| compound | symmetry | system | theory | result |
|---|---|---|---|---|
| Au4In | I4/m | - | DFT-PBE | net magnetization 0.00 μB/atom |
| S4 Si1 Sn2 | P2_1/c | - | r2SCAN+rVV10 | Sn-s weight at the VB edge 22 % |
| O5 Te1 W1 | P2_1 | - | DFT-r2SCAN | E_form -1.75 eV/atom |
| Ir1 La1 Sn1 | P-62m | - | DFT-r2SCAN | K_0 112 GPa |
| Ca2 Hf1 N4 Zn2 | C2/m | - | DFT-r2SCAN | E_form -0.91 eV/atom |
| Ta5 Zn18 | Pmmm | spin polarization neglected | DFT-r2SCAN | volume 15.1 Å³/atom |
| Ge1 Li4 O10 Si1 V2 | P-4m2 | - | r2SCAN+U | E_form -2.52 eV/atom |
| zinc gallium telluride | I-42m | - | DD-r2SCANH with spin-orbit coupling | DD-r²SCANH E_g(min. direct) − E_g(fundamental) 0.08 eV |